DFT results

| Formula | Symmetry | Functional | Elastic stiffness constant C44 [GPa] | ν_VRH | Longitudinal wave velocity of the polycrystalline aggregate [km s⁻¹] | Polycrystalline transverse sound velocity [km s⁻¹] | Debye temperature from elastic constants [K] |
|---|---|---|---|---|---|---|---|
| SrPt2Ga3 intermetallic | P6/mmm | SevenNet-l3i5 (machine-learned potential) | 18.35 | 0.399 | 3.405 | 1.398 | 174.4 |
| Pd3AgCu2 intermetallic | P-3m1 | EAM (force field) | 35.30 | 0.377 | 4.428 | 1.966 | 272.0 |
| zirconium niobium gallium antimonide ZrNbGa2Sb2 | P4mm | PET-OMat-S (machine-learned potential) | 58.84 | 0.290 | 4.529 | 2.463 | 297.8 |
| Ti2Pt intermetallic | I4/mmm | PET-OMAD-S (machine-learned potential) | 99.13 | 0.299 | 4.923 | 2.634 | 352.0 |